Calculated properties

At the LAK level, Cs2KGaCl6 (space group F-43m) (remark: doubtful: it includes the strain energy of another functional's geometry) shows a mixing energy relative to Cs3GaCl6 and K3GaCl6 in the Fm-3m structure of 48.31 meV atom⁻¹.